Calculated properties

* 4H-silicon carbide (P6₃mc), complex of a missing Si atom and a vanadium substitutional on Si, hk configuration on Si sites, total magnetic moment 1 μ_B for q = -2 and 0 μ_B for q = -3: HSE06 (remark: the spin is unsure; may be a broken-symmetry spin state; such barriers missed their lab check, and real ones can be far lower) classical thermal barrier for electron capture from the 1D configuration-coordinate model, starting charge state -2 0.01 eV, Marcus electron-capture barrier, q = -2 0.01 eV
* p(2×1)-O/Mo(110) (0.5 ML, threefold hollow), C atom (in C6H6, which has no bond to the surface; bonded to H and 2 C; one of 6 alike) of reacted (benzene)(1,3-cyclohexadiene)ruthenium (split into C6H8Ru (on Mo and O) and C6H6 (with no bond to the surface)), areal coverage of 0.89 per square nanometer: r2SCAN ΔSCF on r2SCAN+rVV10 geometries (remark: not checked against measurements; other products may be lower; a charge-transfer final state, so the main line may lie higher) core-level C 1s binding-energy shift (relative to C bonded to H, 2 C and Ru in gaseous Ru(C6H6)(chd), a mean over 6 such atoms, after adding the adsorbate-free surface's work function) -1.00 eV, final-state (screening) part of the C 1s shift (relative to C bonded to H, 2 C and Ru in gaseous Ru(C6H6)(chd), a mean over 6 such atoms, after adding the adsorbate-free surface's work function) -1.58 eV
* Ge diffusion along the coincidence interface of Rh(111) with O-terminated α-quartz SiO₂(0001), 13:4 lattice match, 13.9° rotation, strains of -1.5% and -1.5% in SiO₂: r2SCAN (remark: this method missed its lab check; an idealized interface) migration energy of the Ge–vacancy pair on Rh sites along [-101] 1.97 eV, migration energy of the Ge–vacancy pair on Rh sites along [1-21] 1.97 eV
* CH₂OH adsorbed on the MeCp-precovered Ru(0001) surface (1.9 MeCp/nm²), cell cross-section 1.59 nm^2: rev-vdW-DF2 (remark: this method missed its lab check on clean surfaces) formation energy E_f with respect to gaseous CH₄, H₂O and H₂ 0.88 eV
* adsorbed H₂ on Al₃Sc(111) (mixed Al/Sc termination, I precoverage 6.0 nm⁻²), cell cross-section 1.16 nm^2: optB88-vdW//rev-vdW-DF2 (remark: a rough estimate, and no saddle) adlayer penetration energy, referenced to the gas-phase molecule 0.33 eV
* bare α-Al2O3(0001), etch step SF6(g) → 3 F (each on 1 Al) + SF3 (near the surface, with no covalent bond to it), where the SF3 is held as a cation (SF6 breaking its S-F bond), 1.37 nm² cell: transition-state theory on RPBE//r2SCAN+rVV10 (remark: not checked against measurements; a spin crossing wasn't calculated; the saddle may be that of another motion) common logarithm of the reaction frequency per free site in s⁻¹ at 25 °C, gas supplied at 1 Torr -1.5, common logarithm of the reaction frequency per free site in s⁻¹ at 250 °C, gas supplied at 1 Torr 0.9, common logarithm of the reaction frequency per free site in s⁻¹ at 600 °C, gas supplied at 1 Torr 2.4
* AlCl₃F adsorbed on Al-terminated D023-ZrAl₃(110): RPBE//rev-vdW-DF2 (remark: the same calculation in rev-vdW-DF2 missed its lab check; some starts fell apart, so it may be short-lived) formation energy w.r.t. Al(s) + HCl(g) + HF(g) + H₂(g) -5.59 eV
* interface-adjacent O vacancy for o-HfO₂(100) on a-Al₂O₃, within a-Al₂O₃, 1.9 Å beyond interface 2, first shell of 3 Al: HSE06 (remark: one site in one model) integrated spin density in charge state 0 0.00 μB, shortest Al-Al distance across the vacancy in charge state 0 2.75 Å
* Ge diffusion along the Cu(111)/N-terminated TiN(111) coincidence interface, 4:3 lattice match, 30° rotation, strains of -2.4% and -2.4% in TiN: r2SCAN (remark: this method missed its lab check; an idealized interface) energy of substitutional Ge relative to the lowest-energy Ge configuration there 0.00 eV, relative energy of the substitutional Ge–vacancy pair on Cu sites, referenced to the most stable Ge state there 0.03 eV
* ordered Hf₀.₅Zr₀.₅O₂ (Pc), complex of an Y substitutional on Hf and an Al substitutional on Zr, polar orthorhombic phase, alternating Hf/Zr (001) layers, charge state -2: r2SCAN (remark: such values missed their lab check, which had only other elements) initial-state Hf 4f core-level binding energy shift relative to the pristine crystal for an atom 3.6 Å from the defect center -0.54 eV, initial-state Hf 4f core-level binding energy shift relative to the pristine crystal for an atom 4.6 Å from the defect center -0.29 eV, initial-state Zr 3d core-level binding energy shift relative to the pristine crystal for an atom 4.6 Å from the defect center -0.50 eV
* unpassivated Pd(111) surface, reaction CoCp(CO)2 → Co(C5H5)(CO)* + CO* (dissociative adsorption), periodic surface cell, 1.05 nm²: RPBE//r2SCAN+rVV10 (remark: not checked against measurements; its electronic state is in doubt) adsorption energy of the reactant before it reacts (negative values mean binding) -0.64 eV, reaction energy from separated reactants to product -1.21 eV
* AlN (aluminum nitride), complex of a missing N atom and a B substitutional on Al, charge +2, spin 1/2, about Cs symmetry, nucleus: Al with 3 N at 1.84 to 1.85 Å, with the most spin, mean of 2 alike: DD-PBE0 on HSE06 geometries e²qQ/h of ²⁷Al 21.2 MHz, Voronoi spin population of the atom 0.253 electrons